the process VO(OH)2(g) + e⁻ → V(OH)2(g) + O⁺(g) + 2e⁻ was studied in CCSD(T)//ωB97X-D3(BJ) (remark: not checked against measurements; a large triples correction), where its thermochemical threshold at 0 K equals 19.77 eV.
Within r2SCAN+rVV10, wurtzite-type Al0.67Sc0.33N with yttrium substituted on 8.33% of the cation sites ((0001)-oriented film at -3% biaxial strain, single Al28Sc16Y4N48 special quasirandom structure) (remark: not checked against measurements) is found to have a basal-plane static dielectric constant at fixed strain of 9.98 and an ε33^S (static) of 12.37.
Within LDA, Sc-doped polar orthorhombic HfO2 (Pca2₁) with Sc on 6.25% of cation sites and charge-compensating vacancies on 1.56% of O sites ((111)-oriented film, ε = -1% (biaxial), one Hf30Sc2O63 special quasirandom structure, monodomain, x1 along the long cell axis, x3 along P referenced to fluorite) (remark: not checked against measurements) is found to have a stiffness tensor element c11 of 436 GPa, a stiffness tensor element c22 of 413 GPa, a stiffness tensor element c33 of 407 GPa, a stiffness tensor element c23 of 146 GPa, a stiffness tensor element c13 of 146 GPa and a stiffness tensor element c12 of 184 GPa.
Within r²SCAN, an O atom (bonded to 3 In and 1 Ga; 3.81 Å from the defect) at an O vacancy holding one H (charge -1; as H on metal; the missing O was bonded to 3 In; nearest metals In at 1.6 Å, In at 2.1 Å, In at 2.2 Å, Ga at 2.9 Å and Ga at 3.5 Å) in amorphous InGaZnO4 quenched at 3 K/ps (remark: not checked against measurements; a learned potential made the glass; metals trap two of the electrons, and in HSE06 such forms are almost never as stable as charge +1; without the cell's charged background, about 0.2 eV higher per unit of positive charge; with the core hole its sign may differ) is found to have a ΔEB(O 1s, initial state) with respect to the pristine-film O average of -0.26 eV and a ΔEB(O 1s, initial state) with respect to the same site in the defect-free cell of -0.25 eV.